Computed values

Pb5C4Ge in R3m, No. 160, under 6 GPa pressure
functional: LDA
volume: 19 Å³ per atom

WMoS4 in P-6m2, +2% biaxial strain in the (0001) plane
functional: PBE+D3(BJ)
volume: 18 Å³ per atom